Crystal & Symmetry & Case & Theory & Hole conductivity effective mass (directional harmonic mean) [m_e] \\
\hline
SnPtS$_2$Se$_2$ & - & two-dimensional crystal, -1.2% biaxial strain in its plane & RPBE & 0.417 \\
PbSi$_7$C$_8$ & No. 6 & - & TPSS & 0.598 \\